When Ir ((001) in-plane biaxial strain of +3%) is calculated with optB88-vdW, the in-plane ρλ product is 3.628 10⁻¹⁶ Ω m², the out-of-plane (c-axis) ρλ product is 4.130 10⁻¹⁶ Ω m², the energy relative to the unstrained structure is 41.80 meV atom⁻¹ and the average in-plane stress (tensile positive) is 14.39 GPa. We ran DFT-LDA on Mo (+1.6% biaxial (001) strain at constant perpendicular cell length) and found that its in-plane ρλ product is 6.128 10⁻¹⁶ Ω m² and its out-of-plane (c-axis) ρλ product is 5.937 10⁻¹⁶ Ω m².